DFT results

Task: estimate the PBE0-D3(BJ) on r2SCAN+rVV10 geometries result for one HCl molecule in GeSe2 (amorphous) (single-cell bottleneck, center-to-nearest-atom distance 1.69 Å in the pristine glass, closest approach 2.20 Å between H and Se) (remark: not checked against measurements; a learned potential made the glass; the gas only turns or shifts at the saddle; the barrier is only a lower bound for its path; a lower path may be missing; the top is approximate, as no saddle converged).
Answer: gas permeation barrier, taken as the maximum insertion energy along the easiest path through the glass with respect to the free gas 0.65 eV

Task: estimate the r2SCAN on r2SCAN+rVV10 geometries result for one triplet O2 molecule in Nb2O5 (amorphous) (at one cell's bottleneck, in a ring of 7 Nb and 7 O atoms, centred 2.05 Å from the nearest atom of the undisturbed glass, closest contact O to O 2.31 Å) (remark: not checked against measurements; a learned potential made the glass; bonds of the glass change; the search can miss sites where the gas takes an electron or reacts).
Answer: gas permeation barrier, taken as the maximum insertion energy along the easiest path through the glass with respect to the free gas 1.74 eV and energy barrier for diffusion along the easiest path through the glass (highest point minus lowest-energy site) 1.79 eV

Q: What does r2SCAN on r2SCAN+rVV10 geometries give for one He atom in amorphous MgAl2O4 (at one cell's bottleneck, in a ring of 3 Al, 1 Mg and 4 O atoms, centred 1.67 Å from the nearest atom of the undisturbed glass, closest contact He to Al 2.06 Å) (remark: not checked against measurements; a learned potential made the glass)?
A: The gas permeation barrier, taken as the maximum insertion energy along the easiest path through the glass with respect to the free gas is 1.48 eV and the energy barrier for diffusion along the easiest path through the glass (highest point minus lowest-energy site) is 1.24 eV.

Q: What does rev-vdW-DF2 on r2SCAN+rVV10 geometries give for one H2O molecule in La2Si2O7 (amorphous) (at one cell's bottleneck, in a ring of 3 La, 1 Si and 4 O atoms, centred 1.66 Å from the nearest atom of the undisturbed glass, closest contact H to O 1.40 Å) (remark: not checked against measurements; a learned potential made the glass; bonds of the glass change; for the intact gas, which may also react with the glass)?
A: The gas permeation barrier, taken as the maximum insertion energy along the easiest path through the glass with respect to the free gas is 0.89 eV.